Calculated properties

At the DFT-r2SCAN level, tetragonal Ba5Au2Zn [I4/mcm] shows a mean Bader charge (Ba) of 0.95 e, a mean Bader charge (Au) of -1.51 e and a mean Bader charge (Zn) of -1.71 e.
According to r²SCAN+rVV10, Ca4Sb3 [I-43d] has a mean Bader charge (Ca) of 1.38 e and a mean Bader charge (Sb) of -1.84 e.
According to DFT-r2SCAN, Sc10Ga3As3 [P-62m] has a mean Bader charge (Sc) of 1.34 e, a mean Bader charge (Ga) of -2.28 e and a mean Bader charge (As) of -2.05 e.
At the DFT-r2SCAN level, tetragonal LaMg4Zn8 [I4/mmm] shows a mean Bader charge (La) of 1.22 e and a mean Bader charge (Zn) of -0.79 e.
According to DFT-r2SCAN, tetragonal Mg2Pd5SnSi2 [P4/mbm] has a mean Bader charge (Mg) of 1.64 e, a mean Bader charge (Pd) of -0.90 e, a mean Bader charge (Sn) of 0.46 e and a mean Bader charge (Si) of 0.39 e.
At the DFT-r2SCAN level, SrMgSn [P-62m] shows a mean Bader charge (Sr) of 1.32 e, a mean Bader charge (Mg) of 1.32 e and a mean Bader charge (Sn) of -2.64 e.
According to DFT-r2SCAN, tetragonal Sc3Nb [I4/mmm] has a mean Bader charge (Sc) of 1.05 e and a mean Bader charge (Nb) of -3.14 e.
At the DFT-r2SCAN level, orthorhombic Ti2Zn5Sn [Pbam] shows a mean Bader charge (Ti) of 1.21 e, a mean Bader charge (Zn) of -0.35 e and a mean Bader charge (Sn) of -0.65 e.
According to r²SCAN+U, K3MnO4 [P213] has a mean Bader charge (K) of 0.85 e, a mean Bader charge (Mn) of 1.92 e and a mean Bader charge (O) of -1.12 e.
At the DFT-r2SCAN level, monoclinic In8Ga3Bi2 [C2/m] shows a mean Bader charge (In) of 0.12 e, a mean Bader charge (Ga) of -0.11 e and a mean Bader charge (Bi) of -0.30 e.
At the r²SCAN+rVV10 level, trigonal LiTlThCl6 [P-31c] shows a mean Bader charge (Li) of 0.92 e, a mean Bader charge (Tl) of 0.79 e, a mean Bader charge (Th) of 2.62 e and a mean Bader charge (Cl) of -0.72 e.
At the r²SCAN+rVV10 level, C20H24N4O8 [P-1] shows a mean Bader charge (C) of 0.49 e, a mean Bader charge (H) of 0.23 e, a mean Bader charge (O) of -1.26 e and a mean Bader charge (N) of -1.36 e.
According to r²SCAN+rVV10, monoclinic Sn2GeS4 [P21/c] has a mean Bader charge (Sn) of 1.10 e, a mean Bader charge (Ge) of 1.42 e and a mean Bader charge (S) of -0.91 e.
According to DFT-r2SCAN, hexagonal Th6CoTl2 [P-62m] has a mean Bader charge (Th) of 0.72 e, a mean Bader charge (Co) of -1.57 e and a mean Bader charge (Tl) of -1.37 e.
According to DFT-r2SCAN, rhombohedral Li3Y3PaS8 [R-3m] has a mean Bader charge (Li) of 0.91 e, a mean Bader charge (Y) of 2.03 e, a mean Bader charge (Pa) of 2.21 e and a mean Bader charge (S) of -1.38 e.
At the DFT-r2SCAN level, tetragonal RaAc2PdO5 [P4/mbm] shows a mean Bader charge (Ra) of 1.59 e, a mean Bader charge (Pd) of 0.71 e, a mean Bader charge (Ac) of 2.21 e and a mean Bader charge (O) of -1.34 e.